DFT results

M-phase (P21/c) HfO2 (-111) film with 5 layers of metal ions and vacuum on both sides, 4 O replaced by NH on each surface per 44 Å² cell; r2SCAN+rVV10 (remark: not checked against measurements); interlayer spacing between cation layers 1 and 2 (numbered from the surface, averaged over both faces): 3.118 angstrom; interlayer spacing between cation layers 2 and 3 (numbered from the surface, averaged over both faces): 3.149 angstrom